Computed values

At the HSE06 hybrid DFT level, a tungsten substitutional on silicon in 4H-carborundum (4H polytype, charge 0, spin 1, on the quasi-cubic site of Si, about C3v symmetry, nucleus: C with 3 Si at 1.86 to 1.87 Å and 1 W at 2.02 Å, 2.02 Å from the atom with the most spin, mean of 3 alike) shows an isotropic ¹³C hyperfine coupling constant of -12.3 MHz, an anisotropic ¹³C HFC A_aniso (A∥ = A_iso + 2A_aniso) of 0.70 MHz, a net spin within the atom's Voronoi cell of 0.050 electrons, a local s-channel spin population (PAW-sphere projection) of -0.004 electrons and a net p-electron spin within the atom's projector augmented-wave sphere of -0.011 electrons. At the DD-PBE0 on HSE06 geometries level, copper on a lattice site in cubic diamond (carbon) (charge -1, spin 1, about C2v symmetry, nucleus: C with 4 C at 1.53 to 1.55 Å, 3.93 Å from the atom with the most spin, mean of 2 alike) shows an isotropic ¹³C hyperfine coupling constant of 13.3 MHz, an anisotropic ¹³C HFC A_aniso (A∥ = A_iso + 2A_aniso) of 1.88 MHz and a net spin within the atom's Voronoi cell of 0.028 electrons.